Simulation summary

Zr2GaC MAX phase by r²SCAN => volume 17.0 Å3/atom